Simulation summary

Compound  Symmetry  Functional  Calculated band gap [eV]
orthorhombic Mg3Hf3Ir3In2Ga  Imm2, no. 44  HSE06  1.24